Calculations on Ca2CuNiN2 [Pmmm] with DFT-r2SCAN yield a formation enthalpy of -0.71 eV/atom.

With r2SCAN+rVV10, we obtain for the (011̄3) facet of Bi₂In₂Se₅ [P3̄m1] a specific surface energy of 0.53 J m-2.

Calculations on Ag₅BiO₄ [P2₁/c] with AMSET (on r2SCAN's bands) yield an electron drift mobility in the photodiode of 3.1 cm² V⁻¹ s⁻¹ and a hole mobility in the photodiode of 2.2 cm² V⁻¹ s⁻¹.

With DFT-HSE06, we obtain for Ba₂W₂N₅ [C2/m] a computed direct gap Eg^dir of 0.90 eV, a mass per unit volume of 7.83 g/cm^3 and a decomposition energy (negative if stable) of -7 meV/atom.

With HSE06, on the structure from r2SCAN, we obtain for AgV₂O₆ [P1̄] a high-frequency dielectric constant of 6.88.

Calculations on SiTe [Pnma] with DFT-r2SCAN yield a mass per unit volume of 4.54 g/cm^3, a decomposition energy (negative if stable) of 390 meV/atom and a cohesive energy Ec of 3.19 eV/atom.

With derived from AMSET without the carriers' screening of phonons (r2SCAN's bands fitted to HSE06's, with spin-orbit coupling), and from the phonons' Boltzmann equation (r2SCAN+rVV10), we obtain for NaMg₄P₃ [R3̄m] an n-type zT_max at 900 K with κ_lat extrapolated from 300 K of 0.896.

Calculations on Sr4PdCu3 [P-6m2] with DFT-r2SCAN yield a mass per unit volume of 4.23 g/cm^3, a decomposition energy (negative if stable) of 6 meV/atom, a cohesive energy Ec of 3.08 eV/atom and a D(EF) of 0.54 per eV per atom.

Calculations on stannite Cu₂CdGeS₄ with DFT-HSE06 yield a magnetization M of 0.00 μB/atom.

Calculations on InNb3O9 [P21] with DFT-r2SCAN yield an incompressibility of 92 GPa.

Calculations on Sc2O2S [P-3m1] with Boltzmann equation in the hybrid HSE06 yield a wave-like tunneling fraction of κL at 300 K from the Boltzmann transport equation with HSE06 of 1.00 %, a ratio of κL along the most conductive direction to that along the least conductive at 300 K (Boltzmann transport, HSE06) of 1.46, a LTC in the most thermally resistive direction at 300 K from the phonon Boltzmann equation at the HSE06 level of 10.95 W/m-K, a mean relative phonon linewidth at 300 K (BTE, HSE06) of 1.30 % and an average lattice thermal conductivity at 300 K (HSE06) of 14.3 W/m-K.

Calculations on ErInO₃ [P6₃cm] with r2SCANh yield a formation enthalpy of -2.92 eV/atom.

Calculations on the (110) facet of La₃ZnO [Pm3̄m] with r2SCAN+rVV10 yield a work function φ of 2.62 eV.

Calculations on Tm₄Bi₃Te [Cmmm] with r2SCAN+rVV10 yield a mean atomic volume of 29.2 Å3/atom.

Calculations on perovskite YTiO₃ with DFT-r2SCAN yield a mass per unit volume of 5.33 g/cm^3, a decomposition energy (negative if stable) of 22 meV/atom and a cohesive energy Ec of 7.00 eV/atom.

With DFT-HSE06, we obtain for Zn₅Se₄S [R3m] a mean atomic volume of 22.5 Å3/atom.

Calculations on BaPd2Al5 [Immm] with DFT-r2SCAN yield a magnetization M of 0.00 μB/atom.

With the Bethe-Salpeter equation for an X-ray absorption spectrum (on r2SCAN's bands), we obtain for GaPSe2S2 [C2] a BSE absorption cross-section at the first S K-edge peak of 0.32 Mb.

With r2SCAN+rVV10, we obtain for NaAlTe₂ [I4/mcm] a mass per unit volume of 4.42 g/cm^3, a decomposition energy (negative if stable) of -5 meV/atom and a cohesive energy Ec of 3.28 eV/atom.

Calculations on chalcopyrite CuBSe₂ with DFT-r2SCAN yield an a-axis lattice thermal conductivity at 300 K (r2SCAN, phonon BTE) of 6.91 W/m-K, a b-axis κl at T = 300 K obtained by solving the BTE with the r²SCAN functional of 6.91 W/m-K, a lattice thermal conductivity κL in the c direction at 300 K from the phonon BTE with the r2SCAN functional of 7.91 W/m-K, a phonon mean-free-path at a normalised accumulated thermal conductivity of 0.5 at 300 K (Peierls–Boltzmann equation, r²SCAN) of 100.7 nm, a lattice contribution to the thermal conductivity at 300 K (directional average, single isotope per element, r2SCAN + BTE) of 7.50 W/m-K and a four-phonon scattering rate of heat-carrying phonons normalized to their total rate at 300 K (Boltzmann equation, r2SCAN functional) of 6.6 %.

With DFT-r2SCAN, we obtain for Ti₅Ru₃ [P4/mmm] an incompressibility of 183 GPa.

Calculations on the (100) facet of Cs₁₂Rb₃Au₄ [Im3̄m] with DFT-r2SCAN (remark: perhaps lowered by a distortion) yield a specific surface energy of 0.10 J m-2.

With DFT-r2SCAN, we obtain for HfMoAl [Cmcm] a width of the photon-energy interval showing hyperbolic behaviour of 0.00 eV, a C* value in CIELAB colour space of 4, a L* of 80.5, a CIELAB red–green component of 1, a b* value of 4 and a smallest principal plasma frequency ħω_p of 3.23 eV.

In the lab, La3Ta0.5Ga5.5O14 (alloy, langasite type, P321) shows a density of 6.12 g/cm³ (single crystal, 298 K). With DFT-r2SCAN, we obtain for La6Ga11TaO28 [C2] a mass per unit volume of 6.13 g/cm^3, a decomposition energy (negative if stable) of 2 meV/atom and a cohesive energy Ec of 5.84 eV/atom.